Formula & Space group & Functional & C$_{44}$ [GPa] & Poisson's ratio ν$_H$ in the Hill approximation & Polycrystalline longitudinal sound velocity [km s⁻¹] & v$_t$ (polycrystal) [km s⁻¹] & Elastic Debye temperature θ$_D$ [K] \\
\hline
rhombohedral Al$_4$Ti$_3$O$_{12}$ & R-3, #148 & MACE-MPA-0 (machine-learned potential) & 124.4 & 0.276 & 9.696 & 5.395 & 840.4 \\